When the (001) surface of BaPt2S3 in P41212 (ending in BaS2 (out of BaS3) over 2 Pt, from the bulk band edges) is calculated with r2SCAN, the electron affinity (EA) is 2.54 eV.
We ran r²SCAN+U on a configurationally random alloy of YV0.625Al0.375O3 in Pnma, orthorhombic and found that its average magnitude of the local V spin moment (atomic spheres) is 1.50 μ_B.
We ran HSE06 on a gallium-on-arsenic antisite defect paired with a hydrogen interstitial in GaAs (remark: shallow levels aren't counted) and found that its maximum stable charge is 1 e and its lowest stable charge state is -1 e.
We ran r2SCAN on a HfTi2C2(10-11) slab in R-3m, rhombohedral (terminated by Ti over C and Hf) and found that its work function is 3.24 eV.
When the Ge–Nb antisite pair in GeNb3S6 in P63/mcm, hexagonal (charge: 0) is calculated with r2SCAN, the formation energy of a close antisite pair is 2.74 eV.
We ran HSE06 on interstitial Al in GaAlSb2 in P-4m2 (remark: further charges may be stable) and found that its (+/0) defect level below the bottom of the conduction band is 0.01 eV.
When interstitial N in Ca3BN3 in P4/mmm (in the growth that favours it most) is calculated with r²SCAN with HSE06 band edges, the E_f(q = +1, EF = E_VBM) is 1.35 eV, the E_f(q = 0, EF = E_VBM) is 1.83 eV, the E_f(q = -1, EF = E_VBM) is 2.53 eV, the E_f(q = -2, EF = E_VBM) is 3.52 eV and the E_f(q = -3, EF = E_VBM) is 4.54 eV.
We ran r2SCAN on a BaCa4Cu2N4(100) slab in P4/ncc, tetragonal (terminated by half a layer of Ba over CaN) and found that its Ba surface-atom displacement along the outward normal, referenced to the slab center is -0.09 Å.
When the (100) surface of Zn5Te4S in Imm2 (ending in Zn5Te4S over Zn5Te4S, from the bulk band edges) is calculated with HSE06, the IP is 5.53 eV.
We ran r2SCAN on Gd2TiO5 in Pnma, orthorhombic and found that its net magnetization is 0.00 μB/atom.
When the (001) surface of ZnMoO4 in P-1 (ending in 3 O over Zn, from the bulk band edges) is calculated with r2SCAN, the electron affinity (EA) is 4.10 eV.
When the (01-12) surface of Ca4GeSi in R-3m (ending in 2 Ca over GeSi, from the bulk band edges) is calculated with r2SCAN, the IP is 2.95 eV.
When a zinc-on-strontium antisite defect in Sr2ZnMoO6 in I4/m, tetragonal is calculated with r²SCAN with HSE06 band edges, the number of unpaired spins in charge state +3 is 1, the number of unpaired spins in charge state +2 is 0.00 and the number of unpaired spins in charge state 0 is 0.00.
We ran HSE06 on ZrS2 in P63mc, hexagonal and found that its computed band gap of the monolayer is 2.03 eV.
We ran r2SCAN on a single tin impurity atom in B2 MnNi (remark: it replaces Mn; with a chemical potential of -0.47 eV for the replaced atom) and found that its solution energy relative to the elemental solute is 0.23 eV.
We ran r²SCAN+rVV10 with HSE06 band edges on a vacant sulfur site in TlSbP2S6 in P21, monoclinic (position 2a, x/a = 0.09, y/b = 0.7, z/c = 0.23) and found that its (-/2-) defect level above the top of the valence band is 2.16 eV and its (-/2-) defect level below the bottom of the conduction band is 0.47 eV.